Relaxed structures from a DFT study of the aqueous cleavage of the Si-O bond of Si(OH)2-O in the ring Si(OH)2O(SiH2O)2 (a cluster model of strained SiO2) by HO2⁻ (keeping its O-O bond); 3 further explicit waters

They can include metastable forms and fragments. Learned potentials proposed many of the starting structures.

The reactants' complex (13 H, 10 O and 3 Si atoms, charge -1, singlet), relaxed in B3LYP-D4 in a continuum of water:
26
pbc="F F F"
O -0.75 0.272 -0.677
Si 0.676 -0.404 -0.498
O 1.88 0.48 -1.18
O 1.058 -0.651 1.101
Si 1.221 -1.973 2.059
O 1.088 -3.302 1.084
Si 0.87 -3.446 -0.549
O 0.759 -1.925 -1.156
O 0.616 2.842 -1.873
O -0.694 2.354 -2.243
O -1.543 1.878 1.285
O -2.731 -1.505 -0.255
O 0.056 3.923 0.497
H -0.779 1.519 -1.67
H 1.589 1.376 -1.474
H 0.144 -2.008 3.069
H 2.553 -1.968 2.696
H -0.381 -4.189 -0.805
H 2.034 -4.136 -1.139
H 0.438 3.32 -1.009
H -1.278 1.477 2.126
H -1.256 1.225 0.58
H -2.007 -0.847 -0.441
H -2.526 -2.26 -0.825
H -0.486 4.725 0.439
H -0.551 3.222 0.857

The products' complex (13 H, 10 O and 3 Si atoms, charge -1, singlet), relaxed in B3LYP-D4 in a continuum of water:
26
pbc="F F F"
O 0.562 -0.364 -0.35
Si -0.417 -0.784 0.83
O -0.148 -2.229 1.531
O -0.456 0.32 2.043
Si -0.932 1.826 2.467
O -0.537 2.915 1.31
Si 0.235 3.191 -0.117
O 1.397 2.079 -0.399
O -2.014 -0.937 0.263
O -2.464 0.348 -0.26
O 1.044 -4.103 0.015
O 2.211 -2.123 -1.436
O -0.955 0.119 -2.498
H 1.111 1.101 -0.397
H 0.252 -2.955 0.978
H -0.224 2.179 3.715
H -2.396 1.863 2.66
H -0.795 3.183 -1.183
H 0.896 4.51 -0.036
H -2.073 0.344 -1.177
H 0.425 -4.578 -0.561
H 1.53 -3.476 -0.583
H 3.107 -1.922 -1.127
H 1.624 -1.421 -1.024
H -0.266 -0.067 -1.799
H -0.715 0.983 -2.866

An intermediate (13 H, 10 O and 3 Si atoms, charge -1, singlet), relaxed in B3LYP-D4 in a continuum of water:
26
pbc="F F F"
O 1.109 0.96 0.332
Si 0.483 0.26 -1.075
O 1.511 -0.109 -2.348
O -1.134 -0.198 -1.087
Si -2.624 0.433 -1.262
O -2.475 1.966 -1.857
Si -1.065 2.78 -2.192
O 0.179 1.836 -1.787
O 0.715 -1.392 -0.334
O 2.107 -1.732 -0.109
O -1.014 -2.153 1.586
O 0.151 0.113 2.766
O 2.488 -1.337 2.575
H 1.148 1.925 0.268
H 1.952 -0.964 -2.241
H -3.313 0.494 0.046
H -3.401 -0.384 -2.218
H -1.054 3.099 -3.639
H -1.069 4.038 -1.408
H 2.229 -1.57 0.864
H -0.672 -2.952 2.015
H -0.363 -1.949 0.862
H 0.438 0.501 1.905
H -0.394 -0.657 2.492
H 1.668 -0.829 2.796
H 2.4 -2.177 3.052

A reactant or product on its own (8 H, 7 O and 3 Si atoms, singlet), relaxed in B3LYP-D4 in a continuum of water:
18
pbc="F F F"
O -0.519 1.735 -1.317
O 0.356 1.814 -0.156
Si -0.493 1.414 1.229
O 0.59 1.632 2.422
O -1.779 2.37 1.482
O -1.068 -0.088 1.121
Si -0.934 -1.677 0.74
O 0.439 -1.928 -0.115
Si 1.455 -1.482 -1.318
O 0.689 -0.46 -2.38
H -0.115 0.967 -1.798
H 1.411 1.116 2.443
H -1.656 3.327 1.577
H -0.844 -2.461 1.985
H -2.106 -2.046 -0.075
H 1.896 -2.702 -2.022
H 2.564 -0.695 -0.753
H 0.113 -0.837 -3.066
